Ag$_{2}$TeS [Cmc2$_{1}$, orthorhombic] | PET-MAD-S 1.6 (machine-learned potential) | B$_{0}$: 41 GPa
Zr$_{2}$PtGa$_{2}$ (100) surface [P4/mbm, tetragonal], 9.7 Å thick film | DFT-PBEsol | workfunction: 3.69 eV
AgNCO [P21/m], Cl substituting for O, 1 in 8 | optB88-vdW (remark: doubtful: the moment doesn't fit the electron count, so bands are partly filled on this k-mesh) | net spin magnetisation per cell: 0.799 Bohr magnetons | maximum spin magnetic moment on a single atom: 0.133 Bohr magnetons
WMo$_{2}$Si$_{6}$ (010) surface [Fmmm, orthorhombic], 7.8 Å thick film | DFT (LDA) (remark: doubtful: it includes the strain energy of another functional's geometry) | surface energy: 2.65 J/m2
MgAg$_{3}$Ga$_{3}$ [R$\bar{3}$m, rhombohedral] | PET-OMAD-S (machine-learned potential) | B$_{0}$: 72 GPa
Sc2ZrPd3 [P4/mmm] | DFT-PBEsol | DOS near E$_{F}$ (about ±0.2 eV): 0.842 states/eV per atom | elastic tensor component C$_{11}$: 123.9 GPa | elastic tensor component C$_{12}$: 136.0 GPa | elastic tensor component C$_{13}$: 128.3 GPa | elastic tensor component C$_{33}$: 167.4 GPa | elastic tensor component C$_{44}$: 46.50 GPa
TiTaW (11$\bar{2}$0) surface [P3m1, trigonal], 11.3 Å thick film | vdW-DF (remark: doubtful: it includes the strain energy of another functional's geometry) | surface energy: 2.36 J/m2
Sn$_{4}$S$_{3}$SeTe$_{4}$ [Cm, monoclinic], neutral V$_\text{Se}$, 48-atom supercell | DFT (LDA) | DOS near E$_{F}$ (about ±0.4 eV): 0.335 states/eV per atom
scandium sesquiselenide, Pb$_\text{Sc}$ in a sheet, 1 in every 14 substituted | TASK (remark: doubtful) | valence band maximum below the vacuum level: 6.64 eV
Ba2Mg2ScBi4 [C2/m] | MACE-MPA-0 (machine-learned potential) | heat of formation: -0.68 eV/atom
Li2O [Fm-3m], Si substituting for O, 1 in 16 | DFT-PBEsol | net spin magnetisation per cell: 2 Bohr magnetons | maximum spin magnetic moment on a single atom: 0.490 Bohr magnetons
strontium hafnium oxide [R$\bar{3}$c, rhombohedral], neutral Hf$_\text{Sr}$, relative to the pure elements, supercell of 40 atoms | r2SCAN+D3(BJ) | defect formation enthalpy ΔH$_{f}$: 4.94 eV
Cd$_{2}$ZnSe$_{3}$ (11$\bar{2}$0) surface [P3m1, trigonal], 4.2 Å thick film | hybrid DFT (HSE06) | valence band maximum below the vacuum level: 6.36 eV
Fe2Co [I4/mmm], neutral Fe vacancy, 27-atom cell, Co-rich | SevenNet-0 (machine-learned potential) (remark: doubtful: it relaxed to a cell whose proportions differ from the given one's by over 8%) | defect formation enthalpy ΔH$_{f}$: 1.62 eV
ZrInSeS (11$\bar{2}$0) surface [R3m, rhombohedral], 5.4 Å thick film | DFT-PBEsol | DOS near E$_{F}$ (about ±0.2 eV): 0.391 states/eV per atom
SrLaCo (100) surface [Cmcm, orthorhombic], 7.8 Å thick film | PBEsol+DMFT | largest local d moment surviving at long times in the paramagnet: 0.332 Bohr magnetons | instantaneous d-shell moment (maximum over sites): 1.445 Bohr magnetons | quasiparticle mass renormalisation: 1.309
WIr$_{2}$In [P4/mmm, tetragonal] | DFT-PBEsol | heat of formation: -0.21 eV/atom
La$_{3}$Cr$_{2}$N$_{6}$ (101) surface [I4/mmm, tetragonal], 7.5 Å thick film | DFT-PBEsol | average nearest-neighbor distance: 2.025 angstrom | extent of the slab's atomic coordinates along the surface normal: 7.038 angstrom | shortest interatomic distance: 1.672 angstrom
CaYNi$_{2}$As$_{2}$ [P$\bar{3}$m1, trigonal] | HSE12s | DOS near E$_{F}$ (about ±0.4 eV): 0.237 states/eV per atom
Mg$_{5}$RhAg [P4/mmm, tetragonal], neutral Ag$_\text{i}$, relative to the pure elements, supercell of 28 atoms | MACE-MPA-0 (machine-learned potential) | defect formation enthalpy ΔH$_{f}$: -0.80 eV
Sr$_{4}$Ni$_{2}$AgAuAl$_{8}$ [Cm, monoclinic] | DFT (r2SCAN) | DOS near E$_{F}$ (about ±0.4 eV): 0.437 states/eV per atom | enthalpy of mixing ΔH$_{mix}$ from the Amm2 end members Sr$_{2}$NiAuAl$_{4}$ and Sr$_{2}$NiAgAl$_{4}$: 0.569 meV atom⁻¹
Pd$_{2}$Au$_{3}$Sn$_{2}$ [C2/m, monoclinic] | DFT-PBEsol | computed bandgap: 0.00 eV
Ti$_{6}$Ga$_{2}$O (111) surface [Fm$\bar{3}$m, cubic], 18.5 Å thick film | optB86b-vdW | workfunction: 4.40 eV
ScCr$_{2}$W$_{3}$ [Cm, monoclinic] | PET-OMat-S (machine-learned potential) | heat of formation: 0.15 eV/atom
Ta4Nb2TiC7 [Cm] | HISS | DOS near E$_{F}$ (about ±0.4 eV): 0.277 states/eV per atom
ErHCl [R$\bar{3}$m, rhombohedral], ultrathin sheet, 1L | r2SCAN+D3(BJ) | DOS near E$_{F}$ (about ±0.2 eV): 2.084 states/eV per atom | near-E$_{F}$ spin polarization: -97.15 % | maximum spin magnetic moment on a single atom: 2.789 Bohr magnetons
Cd4Zn4S3Se5 [P3m1], Sb substituting for Se (site 2 of 5), 1 in 15 | hybrid DFT (HSE06) | computed widest DOS gap near the Fermi level E$_{F}$: 0.869 eV | computed E$_{gap}$ (HOMO-LUMO): 0.000 eV
ZrNi$_{3}$Ge$_{2}$ (10$\bar{1}$0) surface [P6$_{3}$/mmc, hexagonal], 10.3 Å thick film | DFT-PBEsol | surface energy: 2.08 J/m2
ScHf$_{2}$N$_{3}$ (11$\bar{2}$0) surface [P$\bar{3}$m1, trigonal], 9.5 Å thick film | PET-OMAD-S (machine-learned potential) | surface energy: 2.94 J/m2
Zr$_{2}$FePd (110) surface [P4/mmm, tetragonal], 4.5 Å thick film | DFT (r2SCAN) | net spin moment: 0.10 μ_B/atom
ZrHgS$_{2}$ (11$\bar{2}$0) surface [R$\bar{3}$m, rhombohedral], 7.2 Å thick film | HSE12s | valence band maximum below the vacuum level: 5.38 eV
Sc$_{4}$AsSb$_{2}$Bi [P2/m, monoclinic], neutral As$_\text{Bi}$, relative to the pure elements, supercell of 32 atoms | DFT (r2SCAN) | defect formation enthalpy ΔH$_{f}$: -1.51 eV